DFT results

* CoPdNi<sub>14</sub> [Amm2], neutral Ni vacancy (site 3 of 7), 48-atom supercell: GGA-PBEsol average DOS within approximately ±0.4 eV of the Fermi level 1.493 states/eV per atom, near-E<sub>F</sub> spin polarization -67.59 %, largest atomic spin magnetic moment 1.829 Bohr magnetons
* marcasite-type NiSe<sub>2</sub>: LDA average DOS within approximately ±0.2 eV of the Fermi level 0.602 states/eV per atom